RPBE gives P on the Si site at the (114)[1-10] symmetric tilt grain boundary in C11b MoSi2 (solute coverage of one atom per 0.81 nm²) (remark: not checked against measurements) a minimum segregation energy over all sites, relative to a substitutional site in bulk MoSi2 (negative if bound) of -0.34 eV.

DFT (r2SCAN) gives Sb on the Si site at the metastable configuration of the tetragonal MoSi2(110)/α-quartz SiO2(0001) coincidence interface, quartz O-terminated (solute replacing Si, d = 0.5 Å from the interface plane, solute density 1/1.59 nm⁻², coincidence cell 9:7, twist 19°, ε(SiO2) = 4.4%, 4%) (remark: not checked against measurements; an idealized interface, with no sites tried inside the SiO2; the partner has distorted; the clean interface may be only metastable; the host has moments that may be an artifact; the solute relaxes over 1 Å off that site) an impurity segregation energy with respect to a substitutional lattice site in bulk MoSi2 (negative if bound) of -1.43 eV.